{"formula": "saddle point for the gas-phase SnH2Cl2 + H2 → SnH3Cl + HCl protonolysis reaction", "case": "on the singlet surface", "xc": "ωB97X-D3(BJ)", "abs(ν_imag) [cm^-1]": 1014, "tin–hydrogen interatomic distance for the additional bond joining the reactants [Å]": 2.08, "Mayer bond order of the extra tin–hydrogen bond connecting the two reactant fragments": 0.18, "net charge of the first reactant fragment from Hirshfeld population analysis [e]": -0.06}
{"formula": "transition state of the gas-phase ligand metathesis of SiH2I2 with SiH(CH3)3 yielding SiH3I and SiI(CH3)3", "case": "on the singlet surface", "xc": "ωB97X-D3(BJ)", "abs(ν_imag) [cm^-1]": 151, "additional inter-reactant Si–Si bond distance [Å]": 3.02, "Si-Si Mayer index, additional bond between the reaction partners": 0.18, "net charge of the first reactant fragment from Hirshfeld population analysis [e]": -0.23}
{"formula": "the transition state of the gas-phase insertion Pt(CH3)2(CO)2 + SiCl2 → Pt(SiCl2CH3)(CH3)(CO)2", "case": "singlet path", "xc": "ωB97X-D3(BJ)", "abs(ν_imag) [cm^-1]": 301, "net charge of the first reactant fragment from Hirshfeld population analysis [e]": 0.09}
{"formula": "TS1 for H3O⁺ acid hydrolysis of the In-Sb bond in InCl2(H2O)-SbH2, an InSb cluster model, in water", "case": "3 further explicit waters, etchant at 1 mol/L, hydrolysis; at this point: 2 H transfers", "xc": "B3LYP-D4/C-PCM", "magnitude of the unstable-mode frequency [cm^-1]": 696}